DFT results

one F atom replacing one O atom in a-InGaZnO4 cooled at a rate of 270 K ps⁻¹, total charge +1, fluoride configuration, F forming a 1.91 Å bond to Ga and a 2.15 Å bond to In by r²SCAN (remark: a learned potential made the glass) -> highest harmonic wavenumber of the defect's atoms, with the host held 438 cm-1, Bader charge of that F -0.78 e